Computed values

monoclinic ZrO2 (P21/c), Si on Zr's site next to interstitial O, charge -1, spin 1/2, about C1 symmetry, nucleus: Zr with 7 O at 2.08 to 2.21 Å, 3.28 Å from the atom with the most spin | PBEsol on HSE06 geometries (remark: this charge is never the stable one) | quadrupole coupling eQVzz/h of ⁹¹Zr 32.9 MHz | net spin on the atom (in its Voronoi cell) 0.004 electrons
HfZrO$_{4}$ (Pc, monoclinic), pair made of substitutional La on the Zr site and substitutional W on the Hf site, polar orthorhombic phase, Hf and Zr in alternate (001) planes, charge -2, spin 3/2, about C1 symmetry, nucleus: Zr with 7 O at 2.05 to 2.22 Å, 3.48 Å from the atom with the most spin | hybrid DFT (HSE06) (remark: not checked against measurements) | quadrupole coupling eQVzz/h of ⁹¹Zr 30.0 MHz | field-gradient asymmetry η 0.74
ferroelectric orthorhombic HfO$_{2}$, pair made of substitutional Ti on the Hf site and substitutional Zr on the Hf site, charge +1, spin 1/2, about C1 symmetry, nucleus: Zr with 7 O at 2.01 to 2.51 Å, part of the defect, 4.68 Å from the atom with the most spin | PBEsol on HSE06 geometries (remark: not checked against measurements; a lower, rearranged state exists; the electron may be partly the host's own) | quadrupole coupling eQVzz/h of ⁹¹Zr -40.6 MHz